DFT results

MoSiC2 (P3m1), (11-20) surface, 6.2 Å film; DFT-r2SCAN; density of states within about 0.2 eV of the Fermi energy: 0.292 states/eV per atom
NbFeCo3Cu3 (P-4m2); DFT-PBE; density of states within about 0.4 eV of the Fermi energy: 0.762 states/eV per atom; spin polarization near the Fermi level: -49.56 %; largest atomic spin magnetic moment: 2.833 Bohr magnetons